Simulation summary

Si•(O₂Si) dangling bond near the Si(111)/SiO2 boundary, 1.4 Å into the amorphous SiO2 from interface 1, total charge -1, reaction: Si-H + H in a bond of the channel → bare Si + H2 by r²SCAN (remark: one path at one site in one model; the bonds that change differ from those named; a lower spin state wasn't relaxed; the same calculation in HSE06 missed its lab check) -> energy of the transition state relative to the neutral dangling bond alone, H2 in the gas and an electron at the conduction edge of Si 0.91 eV